Simulation summary

| formula | space group | system | method | remark | result |
|---|---|---|---|---|---|
| Y3PdNiCuAl3 | P-6 | - | DFT (r2SCAN) | - | a 7.010 angstrom; cell length c 4.019 angstrom; crystallographic density Dx 5.594 g cm⁻³; average nearest-neighbor distance ⟨dNN⟩ 2.715 angstrom |
| CoNiCuAl3 | P3m1 | (11-20) plane strained biaxially by -1.6% | DFT (r2SCAN) | - | volume 11.7 Å3/atom |
| Rb2BaCd2O4 | C2/m | - | hybrid DFT (HSE06) | - | calculated minimum direct band gap 2.734 eV |
| Mg2GeZnO4 | Pmm2 | - | MACE-MPA-0+D3(BJ) (machine-learned potential) | - | volume 11.0 Å3/atom |
| Hf3TaCN3 | Immm | - | PET-MAD-S 1.6 (machine-learned potential) | - | bulk modulus K 230 GPa |
| LiRuPdIn | F-43m | - | PET-OMat-S (machine-learned potential) | - | longitudinal acoustic velocity (polycrystalline average) 4.390 km s⁻¹; aggregate shear-wave velocity VS 2.139 km s⁻¹; Debye temperature ΘD from the average sound velocity 286.7 K |
| gamma-magnesium silver antimonide | - | - | MN15-L | - | electronic density of states near the Fermi level (within about 0.4 eV) 0.134 states/eV per atom |
| Pb2AlTaO6 | Fm-3m | (001) plane strained biaxially by -3% | DFT (PBEsol) | without LO-TO splitting | maximum zone-center phonon frequency (no LO-TO splitting) 891 cm⁻¹ |
| Pb2Ge3SeTe4 | Imm2 | - | r2SCAN+rVV10 | - | formation energy per atom -0.20 eV per atom |
| PtCuAl6 | P4/mmm | - | PET-MAD-S 1.6 (machine-learned potential) | - | stiffness matrix element C44 40.02 GPa; polycrystalline Poisson's ratio ν (Hill average) 0.314; longitudinal acoustic velocity (polycrystalline average) 5.508 km s⁻¹; aggregate shear-wave velocity VS 2.868 km s⁻¹; Debye temperature ΘD from the average sound velocity 391.9 K |
| PbSi4C | Imm2 | - | DFT (r2SCAN) | - | electronic density of states near the Fermi level (within about 0.2 eV) 0.248 states/eV per atom |
| bismuth phosphate (BiPO4) | Cmcm | pressure: 8 GPa | AM05 | - | calculated minimum direct band gap 4.275 eV |
| BeH2 | I-42d | - | GW (G0W0 from HSE06) | - | calculated minimum direct band gap 9.054 eV |
| MgScNO | P4/mmm | at 5 GPa | HSEsol | - | calculated minimum direct band gap 1.837 eV |
| Ga2PSb | R3m | under uniaxial strain of -2.4% in the [0001] direction | BEEF-vdW | - | volume 25.3 Å3/atom |
| BaTiP2O8 | P-3m1 | - | r2SCAN+D3(BJ) | without LO-TO splitting | maximum zone-center phonon frequency (no LO-TO splitting) 1206 cm⁻¹ |
| CoPt4Ni | P4/mmm | - | DFT (r2SCAN) | without LO-TO splitting | maximum zone-center phonon frequency (no LO-TO splitting) 250 cm⁻¹ |
| TiNi4 | I4/m | - | hybrid DFT (HSE06) | - | calculated VBM–CBM gap 0.00 eV |
| Ba2TaSnO6 | P4/mmm | -0.75% uniaxial strain along [110] | HISS | - | electronic density of states near the Fermi level (within about 0.2 eV) 0.082 states/eV per atom; energy relative to the unstrained structure 0.589 meV/atom; uniaxial stress (tension positive) -1.804 GPa |
| RhPdZnAl | P4mm | - | PET-OMat-S (machine-learned potential) | - | volume 14.0 Å3/atom |
| SnSi5N8 | Pm | - | hybrid DFT (HSE06) | - | calculated VBM–CBM gap 4.59 eV |
| barium hexafluoroplumbate (BaPbF6) | R-3m | cell parameters taken from BaSnF6 | DD-r2SCANH | - | calculated VBM–CBM gap 7.92 eV |
| Rb2Cu2HfS4 | C222 | under uniaxial strain of -1.5% in the [001] direction | DFT (r2SCAN) | without LO-TO splitting | maximum zone-center phonon frequency (no LO-TO splitting) 387 cm⁻¹ |
| InGaTe3 | Cmc21 | uniaxially strained by +4.5% along [100], zero transverse strain | HSE06+D3(BJ) | without LO-TO splitting | maximum zone-center phonon frequency (no LO-TO splitting) 240 cm⁻¹ |